Simulation summary

* YNbCo₂Sb₂ (Pmn2₁, #31): r²SCAN energy separation between the two highest valence bands 0.00 eV
* ZnInGaSe₃S (P1, #1): r2SCAN+rVV10 energy separation between the two highest valence bands 0.00 eV
* LaTm₃S₆ (P2₁/m, #11): r²SCAN energy separation between the two highest valence bands 0.35 eV
* NaAcP₂S₆ (P1̄, #2): r²SCAN energy separation between the two highest valence bands 0.04 eV
* LiTlSn₂Br₆ (R3, #146): r2SCAN+rVV10 energy separation between the two highest valence bands 1.32 eV
* C18H16Cl2N2O2 (P-1): r2SCAN+rVV10 energy separation between the two highest valence bands 0.06 eV
* NaMgSb (P4/nmm, #129): r2SCAN+rVV10 energy separation between the two highest valence bands 0.00 eV
* BaLaAgSe₃ (Cmcm, #63): r2SCAN+rVV10 energy separation between the two highest valence bands 0.00 eV
* Li₃Tl₃HgBr₈ (R3̄m, #166): r2SCAN+rVV10 energy separation between the two highest valence bands 0.47 eV
* C21H15BiO6 (R3): r2SCAN+rVV10 energy separation between the two highest valence bands 0.00 eV
* C₁₂H₉MnO₃S (P2₁/m, #11): r2SCAN+rVV10 energy separation between the two highest valence bands 0.10 eV
* Pb₂Ti₄O₉F₂ (C2/m, #12): r²SCAN energy separation between the two highest valence bands 0.22 eV
* CsSnBrF₂ (Cm, #8): r2SCAN+rVV10 energy separation between the two highest valence bands 0.83 eV
* CsLa₃CBr₆ (C2/m, #12): r2SCAN+rVV10 energy separation between the two highest valence bands 1.39 eV
* C₁₁H₁₁ClN₂O₄ (P2₁, #4): r2SCAN+rVV10 energy separation between the two highest valence bands 0.00 eV
* La3ScTe6 (Pnnm): r2SCAN+rVV10 energy separation between the two highest valence bands 0.12 eV
* CsSrAlSe3 (Cmcm): r2SCAN+rVV10 energy separation between the two highest valence bands 0.00 eV
* AgCuP₂O₆ (C2/c, #15): r²SCAN energy separation between the two highest valence bands 0.00 eV
* KNaSe (Pnma, #62): r2SCAN+rVV10 energy separation between the two highest valence bands 0.00 eV
* C₄H₆AuClN₂ (P1̄, #2): r2SCAN+rVV10 energy separation between the two highest valence bands 0.65 eV
* weberite-type Pr₃NbO₇: r²SCAN energy separation between the two highest valence bands 0.03 eV
* tetragonal chalcocite (Cu₂S): r²SCAN energy separation between the two highest valence bands 0.00 eV
* KAgHfSe₂S (P2₁/m, #11): r2SCAN+rVV10 energy separation between the two highest valence bands 0.14 eV
* Ba5V2O4S8 (Cmce): r²SCAN energy separation between the two highest valence bands 0.00 eV